Within DFT-r2SCAN, Mg1 Se4 Te1 Zn4 in #44 (-3.6% biaxial strain in the (001) plane, other dimensions held) is found to have an energy difference ΔE with respect to the unstrained lattice of 28.23 meV atom⁻¹ and a mean biaxial stress (tension positive) of -5.470 GPa.

Ca4FeNi2C5 in C2/m (+3% biaxial strain in the (001) plane) was studied in DFT-HSE06 (remark: not the ground state; doubtful), where its energy difference ΔE with respect to the unstrained lattice equals 9.876 meV atom⁻¹ and its mean biaxial stress (tension positive) equals 3.039 GPa.

Al1 Mn2 in #139 (+1% biaxial strain in the (110) plane, other dimensions held) was studied in MACE-MPA-0 (machine-learned potential), where its energy difference ΔE with respect to the unstrained lattice equals 2.536 meV atom⁻¹ and its mean biaxial stress (tension positive) equals 3.338 GPa.

beta-tin(II) sulfide (-1% biaxial strain in the (010) plane) was studied in optB88-vdW, where its energy difference ΔE with respect to the unstrained lattice equals 1.906 meV atom⁻¹ and its mean biaxial stress (tension positive) equals -1.212 GPa.

Within GFN1-xTB (tight binding), Bi1 Ga1 In4 P4 in #160 (-2% biaxial strain in the (0001) plane) is found to have an energy difference ΔE with respect to the unstrained lattice of 7.285 meV atom⁻¹ and a mean biaxial stress (tension positive) of -2.077 GPa.

Within SevenNet-l3i5 (machine-learned potential), Y2Mo2O7 in Fd-3m (-0.8% uniaxial strain along [001]) is found to have an energy difference ΔE with respect to the unstrained lattice of 0.458 meV atom⁻¹ and a uniaxial stress σ (positive in tension) of -1.416 GPa.

Within PET-OMat-S (machine-learned potential), Cd2 Mg1 Te6 Zn3 in #8 (-2.25% biaxial strain in the (010) plane) is found to have an energy difference ΔE with respect to the unstrained lattice of 7.163 meV atom⁻¹ and a mean biaxial stress (tension positive) of -1.589 GPa.

Li10Zn4O9 in P42/nmc (+1.5% biaxial strain in the (001) plane) was studied in rigid-ion Morse (force field), where its energy difference ΔE with respect to the unstrained lattice equals 1.565 meV atom⁻¹ and its mean biaxial stress (tension positive) equals 1.792 GPa.

Within PET-OMAD-S (machine-learned potential), pyrochlore bismuth iridate (+1.5% biaxial strain in the (111) plane, other dimensions held) is found to have an energy difference ΔE with respect to the unstrained lattice of 7.360 meV atom⁻¹ and a mean biaxial stress (tension positive) of 6.141 GPa.

Co2 Fe3 Mn6 Ni1 in #8 (+1% biaxial strain in the (001) plane) was studied in MEAM (force field), where its energy difference ΔE with respect to the unstrained lattice equals 1.422 meV atom⁻¹ and its mean biaxial stress (tension positive) equals 1.875 GPa.

At1 Ba2 Na1 O6 in #225 (-3.6% uniaxial strain along [001]) was studied in DFT-PBEsol, where its energy difference ΔE with respect to the unstrained lattice equals 9.845 meV atom⁻¹ and its uniaxial stress σ (positive in tension) equals -5.891 GPa.

molybdenum digermanide in #180 (+1.5% biaxial strain in the (0001) plane) was studied in DFT-r2SCAN, where its energy difference ΔE with respect to the unstrained lattice equals 6.355 meV atom⁻¹ and its mean biaxial stress (tension positive) equals 4.366 GPa.

Within DFT-PBEsol, Bi3 Co2 La9 Ni1 in #164 (+2.4% uniaxial strain along [1-100], other dimensions held) is found to have an energy difference ΔE with respect to the unstrained lattice of 4.126 meV atom⁻¹ and a uniaxial stress σ (positive in tension) of 1.795 GPa.

Br5 Lu2 in #11 (-1.5% uniaxial strain along [010]) was studied in HSE06+D3(BJ), where its energy difference ΔE with respect to the unstrained lattice equals 1.223 meV atom⁻¹ and its uniaxial stress σ (positive in tension) equals -1.008 GPa.

Al1 Cd3 In2 in #65 (-2.4% biaxial strain in the (001) plane) was studied in DFT-r2SCAN (remark: doubtful), where its energy difference ΔE with respect to the unstrained lattice equals 7.138 meV atom⁻¹.

Within MACE-MPA-0 (machine-learned potential), Co1 Si2 V5 in #115 (+3.6% uniaxial strain along [110], other dimensions held) is found to have an energy difference ΔE with respect to the unstrained lattice of 15.43 meV atom⁻¹ and a uniaxial stress σ (positive in tension) of 10.53 GPa.